Simulation summary

When a (10-10) slab of ScAgGe (space group P-62m) (15.7 Å thick layer) is calculated with PBEsol, the work function is 4.32 eV. When OsRu3P8 (space group C2/m) is calculated with PBEsol, the formation energy is -0.68 eV/atom.